Simulation summary

Formula, Space group, System, Method, Result
CaCoF5, C2/m, -2% (001) biaxial strain, DFT-PBEsol, "largest spin moment on one atom 3.031 μB; energy relative to the unstrained cell 9.654 meV/atom; mean in-plane stress, positive in tension -4.916 GPa"
Mn3CdGe2, P6/mmm, -, DFT (LDA), lowest optical phonon at the zone centre (negative if imaginary) 52.76 cm⁻¹